Calculated properties

[r2SCAN+rVV10] monoclinic TlCoMn3O8 in Cm: E_f = -1.8 eV per atom
[r2SCAN+rVV10] monoclinic La2ThO3I3 in C2/m: E_f = -2.9 eV per atom
[r2SCAN+U] monoclinic Lu2CoTcO6 in P2_1/m: E_f = -2.7 eV per atom
[r²SCAN] Rb3RuO4 in P-1: E_f = -1.4 eV per atom
[r2SCAN+rVV10] monoclinic RuO(SeO3) in C2/m: E_f = -1.0 eV per atom
[r2SCAN+U+rVV10] monoclinic NaCaMnF6 in P2_1: E_f = -3.3 eV per atom
[HSE06] LiCaAlF6 in P312: E_f = -3.6 eV per atom
[r2SCAN+U+rVV10] rhombohedral CsMnCl3 in R-3m: E_f = -2.0 eV per atom; vs experiment: formation enthalpy -228.8 kcal/mol (CsMnCl3-I, rhombohedral, 298 K, solution calorimetry)
[r2SCAN+U+rVV10] Tl3CrBrCl4 in I4/mcm: E_f = -1.1 eV per atom
[r2SCAN+rVV10] cubic NaCuTe in F-43m: E_f = -0.5 eV per atom
[r²SCAN] orthorhombic Mn6SiBC2 in Amm2: E_f = -0.2 eV per atom
[r2SCAN+U] tetragonal Cs2FeAuF6 in I4/mmm: E_f = -2.4 eV per atom
[PBE0] orthorhombic MgB2O4 in Pbcn: E_f = -2.6 eV per atom
[PBE] rhombohedral La2SnS in R-3m: E_f = -1.4 eV per atom
[r²SCAN] monoclinic LaSbOSe2 in P2_1/m: E_f = -1.9 eV per atom
[r²SCAN] orthorhombic ScRhSi2 in Cmcm: E_f = -0.9 eV per atom
[r²SCAN] LiZr2P2N in P-3m1: E_f = -1.1 eV per atom
[r²SCAN] monoclinic Sc2Nb3Si4 in P2_1/c: E_f = -0.9 eV per atom
[r²SCAN] tetragonal UPdAs2 in P4/nmm: E_f = -0.8 eV per atom
[r²SCAN] monoclinic CrWSi4N8 in Pm: E_f = -1.0 eV per atom
[r²SCAN] monoclinic Ra4Pa2O9 in P2_1/c, spin-paired calculation: E_f = -3.4 eV per atom
[r2SCAN+rVV10] La3Au3As4 in C2/m: E_f = -1.1 eV per atom
[HSE06] tetragonal KZrF5 in P4/mmm: E_f = -3.7 eV per atom
[r²SCAN] cubic Sc4Co7Ge6 in Im-3m: E_f = -0.5 eV per atom
[PBE] SmRh in Pm-3m: E_f = -0.7 eV per atom
[r²SCAN] orthorhombic Hf2IrGe in Cmc2_1: E_f = -0.9 eV per atom
[r2SCANh] Ba3V4O12 in Cmm2: E_f = -2.8 eV per atom
[r²SCAN] monoclinic SrSiO3 in Cm: E_f = -3.2 eV per atom; vs experiment: SrSiO3 (C2/c): formation enthalpy -1633.9 kJ/mol (298 K)
[r2SCAN0] Ba2MgCl6 in P-31m: E_f = -2.6 eV per atom
[r²SCAN] orthorhombic Na5TlO4 in P2_12_12: E_f = -1.3 eV per atom
[r²SCAN] cubic MnP in P2_13, spin-paired calculation: E_f = -0.3 eV per atom; vs experiment: MnP (Pnma): formation enthalpy -27 kcal/mol (298 K)
[PBE] hexagonal Y2ReOs3 in P6_3/mmc: E_f = -0.3 eV per atom